Simulation summary

Task: estimate the transition-state theory on HSE06-D3(BJ) on r2SCAN+rVV10 geometries result for one CO2 molecule on unsupported monolayer h-BN containing a four-vacancy cluster (one N site and its three first neighbors) with substitutional O at its 6 edge sites (remark: not checked against measurements; rough, by a factor of ten or more; no tunnelling).
Answer: log10 of the through-sheet barrier-crossing rate (s⁻¹ per pore, from the gas phase at 1 bar, 25 °C) -3.8 and log10 of the through-sheet barrier-crossing rate (s⁻¹ per pore, from the gas phase at 1 bar, 400 °C) 1.3

Task: estimate the transition-state theory on rev-vdW-DF2 on r2SCAN+rVV10 geometries result for N2/graphene (one molecule, free-standing sheet, one C6 ring missing, 6 rim C replaced by O) (remark: not checked against measurements; rough, by a factor of ten or more; no tunnelling).
Answer: log10 of the through-sheet barrier-crossing rate (s⁻¹ per pore, from the gas phase at 1 bar, 25 °C) 1.9 and log10 of the through-sheet barrier-crossing rate (s⁻¹ per pore, from the gas phase at 1 bar, 400 °C) 4.0